With rigid-ion Morse (force field), we obtain for Ba5SrTi4O14 (Amm2) a S-wave velocity of the polycrystalline material of 3.071 km s⁻¹ and a θ_D^el of 423.0 K.

Calculations on Cs4BeAsP (R3m) with PET-OMAD-S (machine-learned potential) yield a S-wave velocity of the polycrystalline material of 1.262 km s⁻¹ and a θ_D^el of 123.2 K.

With PBEsol, we obtain for Ca3HfTi2Ir3Ga3 (Imm2) a S-wave velocity of the polycrystalline material of 2.329 km s⁻¹ and a θ_D^el of 304.4 K.

Calculations on Cd4Si3GeP4As4 (P1) with SevenNet-l3i5 (machine-learned potential) yield a S-wave velocity of the polycrystalline material of 2.245 km s⁻¹ and a θ_D^el of 261.2 K.

With PBEsol, we obtain for GdAgSi (P-62m) a S-wave velocity of the polycrystalline material of 2.593 km s⁻¹ and a θ_D^el of 317.9 K.

Calculations on CuAgIn4As2Te4 (C222) with PBEsol (remark: doubtful: it relaxed to a cell whose proportions differ from the given one's by over 8%) yield a S-wave velocity of the polycrystalline material of 1.810 km s⁻¹ and a θ_D^el of 193.9 K.

With PBEsol, we obtain for Co4Cu3 (R-3m) a S-wave velocity of the polycrystalline material of 3.113 km s⁻¹ and a θ_D^el of 468.6 K.

Calculations on Ba2H2Br3Cl (Pm) with PET-MAD-S 1.6 (machine-learned potential) yield a S-wave velocity of the polycrystalline material of 1.623 km s⁻¹ and a θ_D^el of 178.3 K.

With PET-OMat-S (machine-learned potential), we obtain for Zr2Nb2Fe4As3P (Pm) a S-wave velocity of the polycrystalline material of 3.344 km s⁻¹ and a θ_D^el of 457.1 K.

With PBEsol, we obtain for TiCo8 (I4/mmm) a S-wave velocity of the polycrystalline material of 3.426 km s⁻¹ and a θ_D^el of 515.4 K.

Calculations on CoAg2Ni6Cu6 (Fmm2) with EAM (force field) yield a S-wave velocity of the polycrystalline material of 2.195 km s⁻¹ and a θ_D^el of 317.9 K.

With r2SCAN, we obtain for CrFe4Ir4 (I4/mmm) (remark: doubtful) a S-wave velocity of the polycrystalline material of 2.522 km s⁻¹ and a θ_D^el of 354.4 K.

Calculations on HfZr3Ir4Sb4 (P-42m) with PBEsol yield a S-wave velocity of the polycrystalline material of 2.389 km s⁻¹ and a θ_D^el of 287.6 K.

With PBEsol, we obtain for LaYO4 (Cm) a S-wave velocity of the polycrystalline material of 3.135 km s⁻¹ and a θ_D^el of 435.8 K.

Calculations on Cd2Hg4SeS5 (P1) with Stillinger-Weber (force field) yield a S-wave velocity of the polycrystalline material of 2.018 km s⁻¹ and a θ_D^el of 228.3 K.

With MACE-MPA-0 (machine-learned potential), we obtain for SrPb2Te2Se (C2/m) a S-wave velocity of the polycrystalline material of 1.785 km s⁻¹ and a θ_D^el of 181.5 K.